1. monoclinic Ta2Pd3Pt4 (C2/m, #12): DFT-r2SCAN field gradient Vzz (Ta) 7.48 ×10²¹ V/m², field gradient's asymmetry (Ta) 1, quadrupole coupling size (Ta) 573 MHz, highest NQR line (Ta) 110 MHz
2. tetragonal BeSe (P4_2/mnm, #136): DFT-r2SCAN mean Bader basin volume (Be) 2.3 Å³, mean Bader basin volume (Se) 33.7 Å³
3. tetragonal V3Mn4Co (P4/mmm, #123): DFT-r2SCAN mean Bader basin volume (V) 11.3 Å³, mean Bader basin volume (Mn) 13.7 Å³, mean Bader basin volume (Co) 13.2 Å³
4. orthorhombic Ni3Rh2Ga8 (Cmmm, #65): DFT-r2SCAN reflectance (450 nm) 43 %, reflectance (550 nm) 50 %, reflectance (633 nm) 60 %, reflectance (650 nm) 63 %